β-Si3N4(0001) with 6.0 NH2 and 6.0 NH per nm², band of the rock of NH2 bonded to Si (2 modes per cell) at the reacting site before the step N-H* + SiMe3Cl → N-SiMe2Cl* + CH4, 1.5 nm² cell by HSE06-D3(BJ) (remark: not checked against measurements; less sure, as it couples to atoms that were held) → IIR per cell (E ⊥ surface) 9.3 km/mol
α-cristobalite SiO2(101) with 4.9 single silanols per nm², band of the O-H stretch of weakly hydrogen-bonded OH bonded to Si (the higher in wavenumber of 2 such; 3 modes per cell) at the reacting site before the step O-H* + HfBr4 → O-HfBr3* + HBr, 1.6 nm² cell by PBEsol (remark: not checked against measurements) → IIR per cell (E ⊥ surface) 4.5 km/mol
Si(110) surface with all other sites capped by H, band of the Si-H stretch of SiH bonded to three Si (2 modes per cell) beside the reacting site before the step SiH3Cl(g) → SiH3* + Cl* (at two bonded surface atoms (bare Si and bare Si)), supercell cross-section 1.3 nm² by r2SCAN+rVV10 (remark: not checked against measurements) → IIR per cell (E ⊥ surface) 18 km/mol
bare Mo(110), band of the skeletal bend at CH bonded to two C and two Mo (mixed with the bend of CH bonded to two C and two Mo; the higher in wavenumber of 2 such; one mode per cell) at the reacting site before the step C5H5* + H* → CpH (earlier: CpH dissociates at a bond to H), 1.1 nm² cell by rev-vdW-DF2 (remark: not checked against measurements) → IIR per cell (E ⊥ surface) 0.0 km/mol
amorphous InGaZnO4 surface carrying 6.9 × 10¹⁴ OH/cm², band of the bend of CH bonded to two C and O (mixed with the umbrella of CH3 bonded to C; 2 modes per cell) at the reacting site after the step O-AlMe(OiPr)* + H2O → O-Al(OH)(OiPr)* + CH4 (earlier: AlMe2(OiPr) monomer binds at O-H and loses Me as CH4), supercell cross-section 1.2 nm² by r2SCAN+rVV10 (remark: not checked against measurements; one small patch, and a learned potential made the glass; the product may have lower forms) → IIR per cell (E ⊥ surface) 0.3 km/mol